{"formula": "Cd5Se4S", "sg": "P3m1", "xc": "r2SCAN+rVV10", "distance to the next valence band [eV]": 0.00}
{"formula": "BaZn(BO3)F", "sg": "P-6", "xc": "r²SCAN", "distance to the next valence band [eV]": 0.67}
{"formula": "InAtBr", "sg": "Cm", "xc": "r2SCAN+rVV10", "distance to the next valence band [eV]": 0.32}
{"formula": "Tl2PdICl3", "sg": "Amm2", "xc": "r2SCAN+rVV10", "distance to the next valence band [eV]": 0.11}
{"formula": "ScZr3F15", "sg": "R-3c", "xc": "r²SCAN", "distance to the next valence band [eV]": 0.00}
{"formula": "LaAg(SO4)2", "sg": "P-1", "xc": "r²SCAN", "distance to the next valence band [eV]": 0.00}
{"formula": "C10H12O8", "sg": "P-1", "xc": "r2SCAN+rVV10", "distance to the next valence band [eV]": 0.02}
{"formula": "KNbF6", "sg": "P42/mcm", "xc": "r²SCAN", "distance to the next valence band [eV]": 0.00}
{"formula": "KSF5", "sg": "Cc", "xc": "r²SCAN", "distance to the next valence band [eV]": 0.00}
{"formula": "NaAgCdF4", "sg": "Imma", "xc": "r²SCAN", "distance to the next valence band [eV]": 0.00}
{"formula": "K2MgHfSe4", "sg": "P2/m", "xc": "r2SCAN+rVV10", "distance to the next valence band [eV]": 0.01}
{"formula": "HgHfS2", "sg": "R3m", "xc": "r2SCAN+rVV10", "distance to the next valence band [eV]": 2.66}
{"formula": "K2TlLaF8", "sg": "P2/m", "xc": "r²SCAN", "distance to the next valence band [eV]": 0.05}
{"formula": "chalcopyrite CuAlSe2", "sg": "I-42d", "xc": "r²SCAN", "distance to the next valence band [eV]": 0.09}
{"formula": "Na3LaU2N6", "sg": "C2/m", "xc": "r²SCAN", "distance to the next valence band [eV]": 0.65}
{"formula": "RbAgBaBr4", "sg": "P21/m", "xc": "r2SCAN+rVV10", "distance to the next valence band [eV]": 0.01}
{"formula": "Ca3ScRhO6", "sg": "R-3c", "xc": "r²SCAN", "distance to the next valence band [eV]": 0.08}
{"formula": "Ag5SbS4Cl2", "sg": "Amm2", "xc": "r²SCAN", "distance to the next valence band [eV]": 0.01}
{"formula": "Tl2TiTe3O12", "sg": "C2", "xc": "r²SCAN", "distance to the next valence band [eV]": 0.00}
{"formula": "(HNO3)(XeF2)", "sg": "Pnma", "xc": "r2SCAN+rVV10", "distance to the next valence band [eV]": 0.00}
{"formula": "PbPdBr6", "sg": "C2/c", "xc": "r2SCAN+rVV10", "distance to the next valence band [eV]": 0.00}
{"formula": "Rb4CaZn3F12", "sg": "Im-3m", "xc": "r²SCAN", "distance to the next valence band [eV]": 0.33}
{"formula": "Sr2Ge2S5", "sg": "P21/c", "xc": "r²SCAN", "distance to the next valence band [eV]": 0.00}
{"formula": "C8H6ClF3N2O4", "sg": "P-1", "xc": "r2SCAN+rVV10", "distance to the next valence band [eV]": 0.19}